Simulation summary

A neutral Cu vacancy in BiCu3S4 in I-42m (site 2b at 0 0 0.5, Cu-rich) was studied in DFT-r2SCAN, where its formation enthalpy equals 0.86 eV.
A neutral vanadium-site vacancy (v_V) in tetragonal V2Te in P4/nmm, no. 129 (V-rich chemical potential, lattice site 2c, frac. coords. [0.25, 0.25, 0.81]) was studied in r2SCAN+rVV10, where its formation enthalpy equals 1.82 eV.
Within DFT-r2SCAN, a neutral Mg-site vacancy (V_Mg) in clinoenstatite (MgSiO3) in P2_1/c, no. 14 (4e site (0.24, 0.01, 0.46), under Mg-rich conditions) is found to have a formation enthalpy of 9.79 eV.
A neutral Ta vacancy in Ta3S2 in Aem2 (site 8d at 0.1 0.11 0.25, Ta-rich) was studied in DFT-r2SCAN, where its formation enthalpy equals 4.11 eV.
Within r2SCAN+rVV10, a neutral Te-site vacancy (V_Te) in tetragonal Mg5Te4S in I-4m2, no. 119 (Wyckoff 4f, x = 0, y = 0.5, z = 0.05, tellurium-rich growth conditions) is found to have a formation enthalpy of 3.85 eV.
Within r2SCAN+rVV10, a neutral O-site vacancy (V_O) in antiperovskite Ba3SnO (under oxygen-rich conditions) is found to have a formation enthalpy of 6.93 eV.
A neutral Zn-site vacancy (V_Zn) in double perovskite La2ZnRhO6 (under zinc-rich conditions) was studied in DFT-r2SCAN, where its formation enthalpy equals 3.60 eV.
A neutral Bi-site vacancy (V_Bi) in orthorhombic Sc5Bi3 in Pnma, no. 62 (Bi-rich chemical potential, lattice site 4c, frac. coords. [0.47, 0.25, 0.1]) was studied in DFT-r2SCAN, where its formation enthalpy equals 2.88 eV.
A neutral Mn-site vacancy (V_Mn) in hexagonal ScMn6Sn6 in P6/mmm, no. 191 (under manganese-rich conditions) was studied in DFT-r2SCAN, where its formation enthalpy equals 0.71 eV.
Within DFT-r2SCAN, a neutral C vacancy in Al5C3N in P63mc (site 2b at 1/3 2/3 0.98, C-rich) is found to have a formation enthalpy of 2.76 eV.
A neutral S-site vacancy (V_S) in orthorhombic RbLaSiS4 in Pnma, no. 62 (S-rich chemical potential, lattice site 4c, frac. coords. [0.33, 0.25, 0.46]) was studied in r2SCAN+rVV10, where its formation enthalpy equals 2.95 eV.
A neutral Ga-site vacancy (V_Ga) in hexagonal ZrNiGa in P-62m, no. 189 (under gallium-rich conditions) was studied in DFT-r2SCAN, where its formation enthalpy equals 3.05 eV.
Within DFT-r2SCAN, a neutral Cr-site vacancy (V_Cr) in monoclinic ZrCr5P3 in P2_1/m, no. 11 (2e site (0.37, 0.25, 0.01), under Cr-rich conditions) is found to have a formation enthalpy of 0.56 eV.
Within r2SCAN+U, a neutral vanadium-site vacancy (v_V) in monoclinic Zn2V3O8 in C2/m, no. 12 (under V-rich growth conditions, 2a site at x = 0, y = 0, z = 0) is found to have a formation enthalpy of 4.89 eV.
Within DFT-r2SCAN, a neutral O-site vacancy (V_O) in monoclinic Ba7Ir6O19 in C2/m, no. 12 (4i, frac. coords. 0.2 0 0.11, μ_O at the O-rich limit) is found to have a formation enthalpy of 2.80 eV.
Within DFT-r2SCAN, a neutral Ge vacancy in Ba2Mg3AgGe4 in P-4m2 (site 1c at 0.5 0.5 0.5, Ge-rich) is found to have a formation enthalpy of 0.49 eV.
Within DFT-r2SCAN, a neutral C-site vacancy (V_C) in rhombohedral Ti5CN4 in R-3m, no. 166 (under carbon-rich conditions) is found to have a formation enthalpy of 1.14 eV.
Within DFT-r2SCAN, a neutral O vacancy in BaAgP3O9 in P212121 (site 4a at 0.16 0.06 0.18, O-rich) is found to have a formation enthalpy of 3.85 eV.
A neutral Ir vacancy in CrIr3 in Pm-3m (Ir-rich) was studied in DFT-r2SCAN, where its formation enthalpy equals 2.75 eV.
Within DFT-r2SCAN, a neutral Pt-site vacancy (V_Pt) in monoclinic BaPt2P3 in P2_1/c, no. 14 (Wyck. 2b, frac. coords. 0.5 0 0, Pt-rich environment) is found to have a formation enthalpy of 1.95 eV.
The neutral vacancy (V_Si) in Si (under silicon-rich conditions) was studied in DFT-r2SCAN, where its formation enthalpy equals 4.09 eV. In the lab, Si (Fd-3m) shows a vacancy formation energy of 3.6 eV (error 0.2 eV).
Within DFT-r2SCAN, a neutral O vacancy in BaAl4O7 in Pmn21 (site 4b at 0.13 0.73 0.83, O-rich) is found to have a formation enthalpy of 6.20 eV.
A neutral As vacancy in SrNi5As3 in Cmcm (site 8f at 0 0.38 0.54, As-rich) was studied in DFT-r2SCAN, where its formation enthalpy equals 2.86 eV.
Within DFT-r2SCAN, a neutral S-site vacancy (V_S) in monoclinic Cu2CdGeSeS3 in Cm, no. 8 (under S-rich growth conditions, 2a site at x = 0.89, y = 0, z = 0.75) is found to have a formation enthalpy of 2.06 eV.